[r²SCAN] monoclinic CuBiLi₄O₆ (C2): net magnetic moment = 0.00 μB/atom